Calculated properties

With r²SCAN+rVV10, we obtain for a gain peak (mostly the N-C stretch of CH3 bonded to N; the lower in wavenumber of 2 such) in the infrared difference spectrum (after less before, reacting groups only, field normal to the surface, 20 cm-1 line width) of the step O-H* + Hf(NEtMe)4 → O-Hf(NEtMe)3* + HNEtMe on amorphous SiO2 with 4.1 OH per nm² (1.5 nm² cell) (remark: such values missed their lab check in r2SCAN+rVV10; one small patch, and a learned potential made the glass; the product may have lower forms) a harmonic wavenumber of 1123 cm-1.